DFT results

SevenNet-0 (machine-learned potential) gives TaMo7 in P4/mmm an average volume per atom of 16.2 A^3/atom.

Hartree-Fock predicts that In5P4Sb in Cm (+3% uniaxial strain along [100]) has an average volume per atom of 28.9 A^3/atom.

rVV10 predicts that 3R-NbS2 in R3m has an average volume per atom of 20.0 A^3/atom.

HSE06+D3(BJ) predicts that N4I3BrCl4 in P-1 has an average volume per atom of 30.4 A^3/atom.